With DFT-PBEsol, we obtain for Sb_{Mg} in ordered Mg0.5Cd0.5Te (P3m1) (1 out of 9) (remark: doubtful) a net spin moment of the cell of 0.494 μB and a largest spin moment on one atom of 0.095 μB.
With DFT (LDA), we obtain for a neutral Mo-on-Te antisite in MoSeTe (P-6m2) (24-atom cell) (remark: doubtful) a net spin moment of the cell of 0.186 μB and a largest spin moment on one atom of 0.078 μB.
Calculations on Au_{Zn} in LN-type zinc metastannate (1 out of 8) with DFT-PBEsol yield a net spin moment of the cell of 1.074 μB and a largest spin moment on one atom of 0.505 μB.
Calculations on N_{O} (site 1 of 3) in GeTi3O8 (C222) (doped with 4.17% nitrogen) with DFT-PBEsol yield a net spin moment of the cell of 1 μB and a largest spin moment on one atom of 0.497 μB.
With HSEsol, we obtain for Bi_{Sn} (4-fold site) in γ-tin nitride (1 out of 12) (remark: doubtful) a net spin moment of the cell of 0.001 μB and a largest spin moment on one atom of 0.000 μB.
Calculations on Va_{O}^{0} (site 5 of 6) in Ta3VO10 (tantalum vanadium oxide) (Amm2) (28-site supercell) with WC yield a net spin moment of the cell of 2 μB and a largest spin moment on one atom of 0.908 μB.
Calculations on C_{N} (next to 3 Ge and 1 Si) in SnGe4SiN8 (C2/m) (doped with 6.25% carbon) with PBE0 (remark: doubtful) yield a net spin moment of the cell of 1 μB.
With DFT-r2SCAN, we obtain for Br substituting for Se in a sheet of GaSe (1 in 18) (remark: doubtful) a net spin moment of the cell of 0.500 μB and a largest spin moment on one atom of 0.016 μB.
Calculations on Re substituting for Mo (site 3 of 3) in WMo3S7Se (P3m1) (16.7% Re) with PBE+D3(BJ) (remark: doubtful) yield a net spin moment of the cell of 0.438 μB and a largest spin moment on one atom of 0.395 μB.
With DFT-PBE, we obtain for Cd_{Ga} in α-gallium fluoride (1 out of 8) a net spin moment of the cell of 1 μB and a largest spin moment on one atom of 0.161 μB.
With r²SCAN+rVV10, we obtain for P_{O} (1-fold site) in magnesium metavanadate (Amm2) (1 out of 24) a net spin moment of the cell of 1 μB and a largest spin moment on one atom of 0.339 μB.
Calculations on As_{Ge} (next to 1 Ge and 3 Si) in ordered Ge0.25Si0.75 (P3m1) (1 out of 9) with DFT (LDA) (remark: doubtful) yield a net spin moment of the cell of 0.001 μB and a largest spin moment on one atom of 0.000 μB.
Calculations on Sn_{As} (site 2 of 5) in Ga2In4PAs5 (P3m1) (1 out of 15) with DFT-PBEsol (remark: doubtful) yield a net spin moment of the cell of 0.097 μB and a largest spin moment on one atom of 0.018 μB.
Calculations on Cr_{Co} in copper cobalt tin sulfide (I-42m) (1 out of 4) with r²SCAN+rVV10 yield a net spin moment of the cell of 1 μB and a largest spin moment on one atom of 3.284 μB.
Calculations on Mn_{Li} in lithium hydroxide (P4/nmm) ((001)-oriented, in-plane biaxial strain of -1%, 1 of 8 sites doped) with PBE+D3(BJ) yield a net spin moment of the cell of 4.031 μB and a largest spin moment on one atom of 3.733 μB.
With DFT-PBEsol, we obtain for N_{O} in Ba2ZrTiO6 (barium zirconium titanium oxide) (Fm-3m) (doped with 16.7% nitrogen) a net spin moment of the cell of 1 μB and a largest spin moment on one atom of 0.865 μB.
With DFT-PBEsol, we obtain for Zr_{Bi} in a sheet of BiSbSe3 (1 out of 7) (remark: doubtful) a net spin moment of the cell of 0.465 μB and a largest spin moment on one atom of 0.072 μB.
With DFT-PBEsol, we obtain for a neutral V vacancy in TiVO4 (P1) (36-atom cell) a net spin moment of the cell of 0.993 μB and a largest spin moment on one atom of 0.274 μB.
Calculations on Va_{Cd}^{0} (site 2 of 2) in MgCd2Zn3O6 (magnesium cadmium zinc oxide) (Cm) (36-site supercell) with DFT-r2SCAN yield a net spin moment of the cell of 2 μB and a largest spin moment on one atom of 0.330 μB.
With DFT-PBEsol, we obtain for C_{N} in ordered Ga0.25Al0.75N (P-43m) (1 out of 16) a net spin moment of the cell of 1 μB and a largest spin moment on one atom of 0.293 μB.
With DFT-PBE, we obtain for Ga_{Mg} (site 2 of 2) in triclinic magnesium pyroborate (doped with 12.5% gallium) a net spin moment of the cell of 0.936 μB.
With TPSS, we obtain for Ga_{Ge} (site 2 of 2) in ZrHfGe2O8 (I-4) (doped with 25% gallium) a net spin moment of the cell of 1 μB and a largest spin moment on one atom of 0.105 μB.
Calculations on Va_{Cl}^{0} in calcium chloride (Fm-3m) (24-site supercell) with PBE+D3(BJ) (remark: doubtful) yield a net spin moment of the cell of 0.000 μB and a largest spin moment on one atom of 0.000 μB.
With DFT-r2SCAN, we obtain for Va_{Si}^{0} (site 1 of 3) in open-framework silicon (Si24) (60-site supercell) (remark: doubtful: the moment doesn't fit the electron count, so bands are partly filled on this k-mesh) a net spin moment of the cell of 1.493 μB and a largest spin moment on one atom of 0.161 μB.